Computed values

Formula, Symmetry, Case, Functional, Volume per atom [Å³/atom]
tantalum molybdenum nitride TaMo2N3, P-6m2, uniaxially strained by +1% along [0001], GGA-PBEsol, 10.1
indium gallium aluminum antimonide InGaAlSb3, Cm, "Cm-ordered, unlike-pair fraction 57%", PET-OMat-S (machine-learned potential), 32.2